At the rVV10 level, a Se dopant on a Te site in GeBiTe3 in P-31m (sublattice concentration 1/18) shows a substitution energy of -0.25 eV.
At the r2SCAN+SOC level, the (100) surface plane of TiAgAl2 in I-4m2 (d_slab = 9.7 Å) shows a work function of 4.20 eV.
According to DFT-HSE06, Al2CS in I-42d has a theoretical band gap of 2.52 eV.
At the DFT-r2SCAN level, Cs2TaBr4I2 in I4/mmm shows an elastic constant C44 of 7.89 GPa, a Poisson's ratio (Hill average) of 0.266, a longitudinal speed of sound in a polycrystal of 1.985 km/s, a transverse speed of sound in a polycrystal of 1.121 km/s and an elastic Debye temperature of 109.7 K.
According to r2SCAN+rVV10, the (110) surface plane of LaTa2Fe3 in P4/mmm (d_slab = 4.3 Å) has a work function of 3.46 eV.
According to DFT-HSE06, a Fe dopant on a Cr site in CrTi2MoN4 in P3m1 (sublattice concentration 1/4) has a density of states within about 0.4 eV of the Fermi level of 0.250 states/eV per atom, a spin polarisation near the Fermi level of -0.40 %, a net spin moment of the cell of 9.194 μB and a largest spin moment on one atom of 3.521 μB.
At the DFT-HSE06 level, HfMoS2TeSe in Imm2 (remark: doubtful: it includes the strain energy of another functional's geometry) shows a formation energy of -0.91 eV/atom.
At the DFT (LDA) level, a sheet of Hf2Ti2VSe10 shows a density of states within about 0.4 eV of the Fermi level of 0.408 states/eV per atom, a spin polarisation near the Fermi level of 17.11 % and a largest spin moment on one atom of 0.643 μB.
According to DFT-PBEsol, Sr2PtNiO6 in R-3 has a shear modulus (Hill average) of 51.23 GPa, a Young's modulus (Hill average) of 139.3 GPa, an elastic constant C11 of 253.4 GPa, an elastic constant C12 of 159.0 GPa, an elastic constant C13 of 109.1 GPa and an elastic constant C33 of 239.6 GPa.
At the DFT-HSE06 level, the (100) surface plane of LaAg2Si2 in I4/mmm (d_slab = 6.4 Å) shows a theoretical band gap of 0.00 eV.
According to DFT-PBEsol, a substitutional Y dopant in alpha-Sn (sublattice concentration 1/32) (remark: doubtful) has a density of states within about 0.4 eV of the Fermi level of 0.226 states/eV per atom.
According to DFT-r2SCAN, CaGaAl2 in Pnma has a volume of 21.8 Å³/atom.
At the HISS level, the (100) surface of AgNbSe3 in Cmcm (6.9 Å film) (remark: doubtful: this k-mesh is coarse for a metal) shows an ionization potential of 6.09 eV.
According to DFT-PBEsol, an Au dopant on a Rh site in L12 TiRh3 (sublattice concentration 1/24) has a substitution energy of 0.20 eV.
At the r2SCAN+D3(BJ)-ATM level, the (100) surface of YPdAs in Pnma (13.9 Å film) shows a surface energy of 1.67 J/m2.
At the DFT-HSE06 level, a Se dopant on a Cl site in KClF2 in R-3m (sublattice concentration 1/8) (remark: doubtful: it includes the strain energy of another functional's geometry) shows a substitution energy of 0.43 eV.
According to DFT-r2SCAN, neutral Zn on the Sc site (site 3 of 3) in Sc6ZnGeN8 in P-42m (32-atom simulation cell) (remark: doubtful: the k-mesh, or the interpolation on it, may be too coarse) has a net spin moment of the cell of 0.330 μB and a largest spin moment on one atom of 0.057 μB.
At the DFT-HSE06 level, the (010) surface plane of In5NP2As2 in Cm (d_slab = 8.2 Å) shows a theoretical band gap of 1.53 eV.
At the DFT-HSE06 level, the (10-10) surface of BaPdAg2In4 in R-3m (6.7 Å film) shows a work function of 3.66 eV.
At the DFT-r2SCAN level, MgLa2Sn9 in P4/mmm shows a lattice constant a of 4.775 Å and a lattice constant c of 14.18 Å.
According to DFT-r2SCAN, a neutral Si vacancy in LaRh6Si3Sb in P-6m2 (pure-element reservoirs, 33-atom supercell) has a formation energy of 3.26 eV.
At the optB86b-vdW level, ordered Sn0.5Ge0.5SeTe in P1 shows a theoretical band gap of 0.39 eV.
At the SevenNet-0 (machine-learned potential) level, Sc substituting for Hf (site 4 of 4) in Hf7TiC8 in C2/m (1 in 14) shows a substitution energy of 0.90 eV.
According to DFT-HSE06, an Au dopant on a Rh site in HfRh2Ga in P4/mmm (sublattice concentration 1/16) has a substitution energy of 2.48 eV.